Calculations on SrRh3Ga2 [P6/mmm] with r2SCAN meta-GGA yield a net spin moment of 0.0 μB per atom.
Calculations on Au₄Te₃Tl₃ [P1̄] with GGA-PBEsol yield a net spin moment of 0.0 μB per atom.